Simulation summary

Ta3MoB8 [Fmmm, no. 69] / r2SCAN / mass density: 11.13 g/cm³ / decomposition energy ΔEd (compound minus competing phases): 97 meV/atom / atomisation energy per atom: 7.17 eV/atom / N(EF): 0.28 per eV per atom
KPtSb [P-6m2, no. 187] / r2SCAN / mass density: 6.53 g/cm³ / atomisation energy per atom: 3.49 eV/atom / N(EF): 0.77 per eV per atom
MnCoNiGe [F-43m] / r2SCAN / mass density: 8.43 g/cm³ / decomposition energy ΔEd (compound minus competing phases): -3 meV/atom / atomisation energy per atom: 4.41 eV/atom / N(EF): 0.25 per eV per atom
CsPd2P2 [Cmcm, no. 63] / PBEsol / mass density: 5.64 g/cm³ / N(EF): 0.28 per eV per atom
K2UTcO6 [Fm-3m, no. 225] / r2SCAN / mass density: 6.16 g/cm³ / decomposition energy ΔEd (compound minus competing phases): -20 meV/atom
MnW2O7 [R-3, no. 148] / r²SCAN+U / mass density: 4.42 g/cm³ / decomposition energy ΔEd (compound minus competing phases): 111 meV/atom
TlCuSb2Te4 [Cmc21, no. 36] / r²SCAN+rVV10 / mass density: 6.80 g/cm³ / atomisation energy per atom: 2.90 eV/atom
RbSbF6 [R-3] / PBE / mass density: 3.61 g/cm³ / decomposition energy ΔEd (compound minus competing phases): -250 meV/atom / atomisation energy per atom: 3.85 eV/atom
ThZnGa2 [Cmcm, no. 63] / r2SCAN / mass density: 9.04 g/cm³ / decomposition energy ΔEd (compound minus competing phases): -3 meV/atom / atomisation energy per atom: 3.85 eV/atom / N(EF): 0.26 per eV per atom
CsNaBe2O3 [Cm] / r²SCAN+rVV10 / mass density: 3.45 g/cm³ / decomposition energy ΔEd (compound minus competing phases): 52 meV/atom / atomisation energy per atom: 4.90 eV/atom
Zr3Os4Si2 [P-6, no. 174] / PBE / mass density: 12.35 g/cm³ / decomposition energy ΔEd (compound minus competing phases): 134 meV/atom / atomisation energy per atom: 7.38 eV/atom / N(EF): 0.82 per eV per atom
BaCaSbF [P21/c], no spin / r²SCAN+rVV10 / mass density: 4.49 g/cm³ / atomisation energy per atom: 4.45 eV/atom
MgZn2P2 [P42/nmc, no. 137] / r²SCAN+rVV10 / mass density: 3.72 g/cm³ / decomposition energy ΔEd (compound minus competing phases): 58 meV/atom / atomisation energy per atom: 2.88 eV/atom
Cs2KCo2O5 [Cm, no. 8] / r²SCAN+U / mass density: 3.59 g/cm³ / decomposition energy ΔEd (compound minus competing phases): 43 meV/atom
BiAuTe2 [P63/mmc] / r²SCAN+rVV10 / mass density: 7.17 g/cm³ / atomisation energy per atom: 2.83 eV/atom
SrLaAl4 [F-43m, no. 216] / r2SCAN / mass density: 4.05 g/cm³ / decomposition energy ΔEd (compound minus competing phases): 19 meV/atom / atomisation energy per atom: 3.75 eV/atom / N(EF): 0.52 per eV per atom